DFT results

Cs2Li2NiPdSe4 (Pmm2, #25) | AM05+U | calculated band gap 0.67 eV
Heusler VFe2Al, +1% (001) biaxial strain, out-of-plane dimension fixed | r2SCAN | energy relative to the unstrained cell 3.975 meV/atom | mean in-plane stress, positive in tension 5.617 GPa
Hf2ZrPbO8 (P-42m, #111) | r2SCAN | formation energy -3.09 eV per atom
DyInSe2 (R-3m) | MS0 | density of states within about 0.2 eV of the Fermi level 0.922 states/eV per atom | mean Fermi velocity 1.390 10⁵ m/s | spin polarisation near the Fermi level -65.09 % | largest spin moment on one atom 4.508 μB
NbPt2SSe5 (P3m1, #156) | rev-vdW-DF2 | formation energy -0.52 eV per atom
Sr2SH2 (I4/mmm, #139) | PET-MAD-S 1.6 (machine-learned potential) | bulk modulus 49 GPa
Pt7GeSi6 (P4/mmm), on the lattice of Co7GeSi6 | r2SCAN | calculated band gap 0.00 eV
ZrTaMo6 (Amm2) | PBEsol (remark: without LO-TO splitting) | highest zone-center phonon 276 cm⁻¹
La3TiAl2O9 (P-3m1, #164), at p = 3 GPa | r2SCAN | lattice constant a 5.390 Å | lattice constant c 6.655 Å | density 6.571 g/cm³ | mean distance to the nearest neighbour 2.045 Å | shortest distance from O to its first shell of neighbours 1.869 Å | longest distance from O to its first shell of neighbours 1.977 Å
VPd3 (Pm-3m), -0.5% biaxial strain in the (001) plane | PBEsol | density of states within about 0.2 eV of the Fermi level 1.159 states/eV per atom | spin polarisation near the Fermi level 88.57 % | largest spin moment on one atom 1.266 μB | energy relative to the unstrained cell 0.752 meV/atom | mean in-plane stress, positive in tension -1.454 GPa
TiSb3P (Pm, #6), +3% axial strain in the [010] direction | HSE06 | density of states within about 0.2 eV of the Fermi level 0.498 states/eV per atom | energy relative to the unstrained cell 4.163 meV/atom | uniaxial stress, positive in tension 0.210 GPa
Ta2VSnSe8 (P3m1, #156) | LDA | magnetic moment 0.09 μB per atom
YPdAl5 (P4/mmm, #123) | LDA (VWN) | density of states within about 0.2 eV of the Fermi level 0.317 states/eV per atom
NbSn4S8Se2 (P3m1, #156), shear strain of +3% between the [11-20] and [0001] directions | LDA | calculated band gap 0.00 eV
Al3BN3Sb (Amm2, #38) | OFR2 | volume 13.1 Å³ per atom
Zn2SeO (P-4m2, #115) | HSE06 | calculated smallest direct gap 1.485 eV | shear modulus (Hill average) 34.05 GPa | Young's modulus (Hill average) 90.94 GPa | elastic constant C11 158.1 GPa | elastic constant C12 65.98 GPa | elastic constant C13 75.69 GPa
Zr6Si2BC (C2/m) | PET-OMat-S (machine-learned potential) | volume 17.6 Å³ per atom
Pd4Ag2ZnHg (P4/mmm, #123) | HSE06 | density of states within about 0.2 eV of the Fermi level 0.220 states/eV per atom
Pu2Pt2In (P4/mbm, #127) | HISS (remark: not the ground state) | magnetic moment 2.03 μB per atom
CoTiF6 (Fm-3m), on the lattice of MnTiF6 | MACE-MPA-0 (machine-learned potential) | longitudinal speed of sound in a polycrystal 5.538 km/s | transverse speed of sound in a polycrystal 2.813 km/s | elastic Debye temperature 369.9 K
Li3BiSe4 (I4/mmm, #139) | PET-MAD-S 1.6 (machine-learned potential) | lowest optical phonon at the zone centre (negative if imaginary) 19.05 cm⁻¹
Sr2Ni3 (P-3m1, #164) | PBEsol | formation energy -0.08 eV per atom
CuNi5Mn2 (I4/mmm) | rMS-RPBEl (remark: doubtful: it includes the strain energy of another functional's geometry) | formation energy -0.15 eV per atom
Sr2NiCuP2 (P-6m2) | r2SCAN | formation energy -0.95 eV per atom